Simulation summary

ternary skutterudite Ge₃Ir₂Se₃, wavelength: 470, thickness: 500, diameter: 20, bias: 1.2, gap: HSE06, bands: semilocal by AMSET (on r2SCAN's bands) -> mobility of electrons in the photodiode 75.3 cm²/(V s), mobility of holes in the photodiode 580.9 cm²/(V s)
CoNi2Be3 [P-3m1] by r²SCAN -> resistivity at 300 K 4.5 μΩ cm